{"compound": "wurtzite ZnO doped with Ga (4.17% of cation sites), charge-compensated by cation vacancies (2.08% of cation sites)", "system": "relaxed lattice parameters and positions (zero stress), one Zn45Ga2O48 SQS, no configurational averaging", "method": "r²SCAN+rVV10", "average internal parameter u": 0.3815}